DFT results

Si_3≡Si• centre near the interface of SiO2 on Si0.75Ge0.25(001) strained to Si, 0.8 Å into the Si0.75Ge0.25 from interface 2, total charge 0, reaction: Si• + NH3 → Si-NH2 + H / r²SCAN + harmonic transition-state theory (remark: one path at one site in one model; the bonds that change differ from those named; the released atom ends up bonded, not free; the products have a lower arrangement; only H's modes are counted; no tunnelling; not checked against measurements) / k_H/k_D for the reverse reaction at 125 °C 2.2 / k_H/k_D for the reverse reaction at 400 °C 1.7